Relaxed structures from a DFT study of the gas-phase oxidative addition NiCl2 + SiH2Cl2 → Ni(SiH2Cl)Cl3

They can include metastable forms and fragments. Learned potentials proposed many of the starting structures.

A free molecule (4 Cl, 2 H, 1 Ni and 1 Si atoms, quintet), relaxed in ωB97X-D3(BJ):
8
pbc="F F F"
Ni 0.09 1.109 0.493
Cl 2.205 1.496 1.195
Cl 1.132 2.526 -0.929
Cl -1.753 1.333 1.502
Si -0.462 -1.263 -0.373
H -1.671 -1.141 -1.219
H -0.652 -2.124 0.816
Cl 1.111 -1.936 -1.485

A free molecule (4 Cl, 2 H, 1 Ni and 1 Si atoms, quintet), relaxed in ωB97X-D3(BJ):
8
pbc="F F F"
Ni 1.054 0.529 -0.71
Cl 1.155 1.871 0.941
Cl 2.682 -0.734 -1.095
Cl -0.238 1.031 -2.297
Si -1.194 -0.147 0.797
H -0.928 -0.453 2.227
H 0.094 -0.705 0.084
Cl -2.625 -1.391 0.053
